Simulation summary

monoclinic ZnAs$_2$ by a fit to the RPA's screening (on r2SCAN's bands) -> screening wave vector 1.19 Å⁻¹
SnBeAg$_2$S$_4$ (I$\bar{4}$, No. 82) by a fit to the RPA's screening (on r2SCAN's bands) -> screening wave vector 1.27 Å⁻¹
Ag2BeSiTe4 (I-4) by a fit to the RPA's screening (on r2SCAN's bands) -> screening wave vector 1.18 Å⁻¹
Zn$_8$Te$_7$S (F$\bar{4}$3m, No. 216) by a fit to the RPA's screening (on r2SCAN's bands) -> screening wave vector 1.17 Å⁻¹
ZnInAsSe (R3m) by a fit to the RPA's screening (on r2SCAN's bands) -> screening wave vector 1.17 Å⁻¹
BeHg$_3$Te$_4$ (P$\bar{4}$3m, No. 215) by a fit to the RPA's screening (on r2SCAN's bands) -> screening wave vector 1.14 Å⁻¹
In3GaO6 (R-3) by a fit to the RPA's screening (on r2SCAN's bands) -> screening wave vector 1.41 Å⁻¹
Bi$_2$TeSe$_2$ (Pnma, No. 62) by a fit to the RPA's screening (on r2SCAN's bands) -> screening wave vector 1.15 Å⁻¹
AlGaP$_2$ (P$\bar{4}$m2, No. 115) by a fit to the RPA's screening (on r2SCAN's bands) -> screening wave vector 1.23 Å⁻¹
Ca3AlN3 (P21/c) by a fit to the RPA's screening (on r2SCAN's bands) -> screening wave vector 1.34 Å⁻¹
chalcopyrite ZnSnAs2 (I-42d) by a fit to the RPA's screening (on r2SCAN's bands) -> screening wave vector 1.18 Å⁻¹
Mg2HgTe3 (Imm2) by a fit to the RPA's screening (on r2SCAN's bands) -> screening wave vector 1.09 Å⁻¹
chalcopyrite AlCuS$_2$ by a fit to the RPA's screening (on r2SCAN's bands) -> screening wave vector 1.28 Å⁻¹
Cu$_8$SiS$_6$ (Pmn2$_1$, No. 31) by a fit to the RPA's screening (on r2SCAN's bands) -> screening wave vector 1.35 Å⁻¹
Sb$_2$AsS$_2$ (C2/m, No. 12) by a fit to the RPA's screening (on r2SCAN's bands) -> screening wave vector 1.23 Å⁻¹
Sm$_2$SrO$_4$ (Fd$\bar{3}$m, No. 227) by a fit to the RPA's screening (on r2SCAN's bands) -> screening wave vector 1.31 Å⁻¹